{"compound": "rhombohedral Cr2F3Cl3", "space_group": "R3", "system": "freestanding sheet, 2-layer slab", "method": "LDA+U", "theoretical band gap [eV]": 1.40}
{"compound": "orthorhombic Cd3SeTe2(010)", "space_group": "Imm2", "system": "20.2 Å slab", "method": "DFT (LDA)", "electron affinity [eV]": 4.67}
{"compound": "GaP", "system": "(110) slab, thickness ≈ 12 Å, Sb substituted for the outermost P", "method": "DFT-PBEsol", "theoretical smallest direct gap [eV]": 0.576}
{"compound": "AlBN2", "space_group": "P-4m2", "system": "Zn substituting for Al, 1 in 8", "method": "DFT (r2SCAN)", "remark": "doubtful", "net spin moment of the cell [μB]": 1}
{"compound": "rhombohedral BeGePAs", "space_group": "R3m", "method": "r²SCAN+D3(BJ)", "remark": "doubtful: it includes the strain energy of another functional's geometry", "formation energy [eV/atom]": -0.20}
{"compound": "tetragonal TaYO4", "space_group": "I-4m2", "method": "DFT-PBE", "hole mass (harmonic mean over directions) [m_e]": 2.919}
{"compound": "hexagonal AlAg", "space_group": "P-6m2", "system": "point defect Al(i)[0], +0.8% biaxial (0001) strain, 36-atom supercell, Ag-rich conditions", "method": "DFT-PBEsol", "formation energy [eV]": 3.48}
{"compound": "trigonal ordered GeS1.75Se0.25", "space_group": "P3m1", "method": "PBE+D3(BJ)", "volume [Å³/atom]": 19.7}